formula & space group & case & theory & magnetic moment [μB per atom] \\
\hline
V2RuFe & P4/mmm & -1.6% biaxial strain in the (100) plane & DFT-PBE & 0.3 \\
Fe3Al3S4O4 & R3m & - & DFT-PBEsol & 0.7 \\
Cr2 F2 Ge1 O4 & Pnma, no. 62 & using the V$_{2}$GeO$_{4}$F$_{2}$ cell parameters & DFT-PBEsol & 0.7 \\
Li3 Mn3 O8 Sb1 & C2/m, no. 12 & - & LAK & 0.2 \\